{"formula": "tetragonal Ti₂NbVPt₁₂", "sg": "I4/mmm", "xc": "PBEsol", "N(E) within ~0.4 eV of EF [states/eV per atom]": 0.770, "spin polarization near the Fermi level [%]": 39.04, "max. atomic spin moment ms [μB]": 1.734, "mixing energy relative to TiVPt₆ and TiNbPt₆ in the P4/mmm structure [meV/atom]": -10.88}
{"formula": "monoclinic Sb₃AsTe₃", "sg": "C2/m", "case": "Sb_As⁰ defect, 42-atom supercell", "xc": "optPBE-vdW", "N(E) within ~0.4 eV of EF [states/eV per atom]": 0.181}
{"formula": "orthorhombic CoCuIn", "sg": "Cmcm", "xc": "PBEsol", "N(E) within ~0.4 eV of EF [states/eV per atom]": 0.766, "max. atomic spin moment ms [μB]": 1.277}
{"formula": "tetragonal La₂Pt₄Al₃Si", "sg": "P4̄m2", "case": "Ptᵢ⁰ defect, 30-atom supercell", "xc": "SCAN+rVV10", "N(E) within ~0.4 eV of EF [states/eV per atom]": 0.506}